{"formula": "SiO2", "sg": "No. 182", "case": "-2.4% uniaxial strain along [0001], other dimensions held", "xc": "non-SCC DFTB (tight binding)", "energy relative to the unstrained cell [meV/atom]": 6.563, "uniaxial stress, positive in tension [GPa]": -5.936}
{"formula": "ZnTl2F4", "sg": "No. 139", "case": "+2% biaxial strain in the (001) plane", "xc": "PET-MAD-S 1.6 (machine-learned potential)", "energy relative to the unstrained cell [meV/atom]": 3.066, "mean in-plane stress, positive in tension [GPa]": 1.409}
{"formula": "Ga2In2P3As", "sg": "No. 6", "case": "+1.5% biaxial strain in the (001) plane, other dimensions held", "xc": "optB88-vdW", "energy relative to the unstrained cell [meV/atom]": 4.882, "mean in-plane stress, positive in tension [GPa]": 1.998}
{"formula": "C18H16N2O4", "sg": "No. 2", "case": "-3% biaxial strain in the (100) plane, other dimensions held", "xc": "rVV10", "energy relative to the unstrained cell [meV/atom]": 2.392, "mean in-plane stress, positive in tension [GPa]": -1.522}
{"formula": "In2AuTi3", "sg": "No. 123", "case": "-3% biaxial strain in the (001) plane", "xc": "rMS-RPBEl", "remark": "doubtful", "energy relative to the unstrained cell [meV/atom]": 17.07}
{"formula": "NiFeCaSi2", "sg": "No. 119", "case": "-1% biaxial strain in the (001) plane", "xc": "PBEsol", "energy relative to the unstrained cell [meV/atom]": 2.410, "mean in-plane stress, positive in tension [GPa]": -2.566}
{"formula": "Al4Ba", "sg": "No. 139", "case": "+1.5% biaxial strain in the (001) plane", "xc": "PET-OMAD-S (machine-learned potential)", "energy relative to the unstrained cell [meV/atom]": 2.692, "mean in-plane stress, positive in tension [GPa]": 1.113}
{"formula": "Al5GaP5As", "sg": "No. 156", "case": "-1.2% biaxial strain in the (0001) plane", "xc": "GFN1-xTB (tight binding)", "energy relative to the unstrained cell [meV/atom]": 3.042, "mean in-plane stress, positive in tension [GPa]": -1.920}
{"formula": "C14H14N4O4", "sg": "P-1", "case": "+1.5% biaxial strain in the (100) plane", "xc": "rVV10", "energy relative to the unstrained cell [meV/atom]": 0.168, "mean in-plane stress, positive in tension [GPa]": 0.139}
{"formula": "Al2NP", "sg": "No. 160", "case": "-0.8% biaxial strain in the (10-10) plane", "xc": "r²SCAN+D3(BJ)", "energy relative to the unstrained cell [meV/atom]": 1.697, "mean in-plane stress, positive in tension [GPa]": -2.258}
{"formula": "Pt2Co3Fe3", "sg": "No. 69", "case": "-2.25% biaxial strain in the (010) plane, other dimensions held", "xc": "EAM (force field)", "energy relative to the unstrained cell [meV/atom]": 14.44, "mean in-plane stress, positive in tension [GPa]": -9.132}
{"formula": "SiBi4Te7", "sg": "No. 164", "case": "-1.5% biaxial strain in the (0001) plane", "xc": "GFN1-xTB (tight binding)", "energy relative to the unstrained cell [meV/atom]": 2.063, "mean in-plane stress, positive in tension [GPa]": -0.781}